With r²SCAN+rVV10, we obtain for the band of the antisymmetric stretch of H bonded to Ge and Si (one mode per cell) at the reacting site after the step Ge2H6(g) → Ge2H5* + H* (at neighbouring atoms of two dimers in one row (bare Si and bare Si)) on bare Si(001) slab with the (2×1) reconstruction (2.4 nm² surface cell) (remark: not checked against measurements; this method's intensities are noisy on Si and Ge, and weak ones by twofold or more; the product may have lower forms) an infrared intensity (per cell, field normal to the surface) of 210 km/mol.